First-principles data

When TiPtZn2 in Fm-3m is calculated with r2SCAN+rVV10, the magnetization M is 0.00 μ_B/atom.
We ran r2SCAN meta-GGA on the barium silver phosphide BaAgP in P63/mmc and found that its magnetization M is 0.00 μ_B/atom.
When SiClF2 in P-1 is calculated with r2SCAN+rVV10, the magnetization M is 0.00 μ_B/atom.
We ran r2SCAN meta-GGA on the cerium iridium nitride CeIrN in P42/mmc (remark: the magnetic order is undecided) and found that its magnetization M is 0.30 μ_B/atom.
We ran r2SCAN+rVV10 on the potassium titanium oxide K2Ti3O7 in Aem2 and found that its magnetization M is 0.00 μ_B/atom.
When the rubidium lithium oxide RbLiO in P4/nmm is calculated with r2SCAN+rVV10, the magnetization M is 0.00 μ_B/atom.
When the osmium tin germanide Os2SnGe2 in Pbcn is calculated with r2SCAN+rVV10, the magnetization M is 0.00 μ_B/atom.
When LiAsTe2 in R-3m is calculated with HSE06+D3, the magnetization M is 0.00 μ_B/atom.
We ran r2SCAN meta-GGA on the potassium samarium oxide KSmO2 in R-3m (remark: 4f moments left out) and found that its magnetization M is 0.00 μ_B/atom.
When the Ca-In-Sn compound CaIn7Sn in Fmm2 is calculated with DFT (PBEsol), the magnetization M is 0.00 μ_B/atom.
We ran r2SCAN meta-GGA on CaO in P63/mmc and found that its magnetization M is 0.00 μ_B/atom.
We ran r2SCAN meta-GGA on BaVO2(PO4) in C2 and found that its magnetization M is 0.00 μ_B/atom.
We ran vdW-DF3-opt2 on stannous telluride in Pnma and found that its magnetization M is 0.00 μ_B/atom.
We ran r2SCAN+rVV10 on the rubidium aluminum silicide RbAlSi in P63/mmc and found that its magnetization M is 0.00 μ_B/atom.
We ran r2SCAN meta-GGA on the Mg-Pt-Sn compound MgPtSn in P42/mmc and found that its magnetization M is 0.00 μ_B/atom.
When the Pd-Ga-Al compound PdGaAl in F-43m is calculated with r2SCAN meta-GGA, the magnetization M is 0.00 μ_B/atom.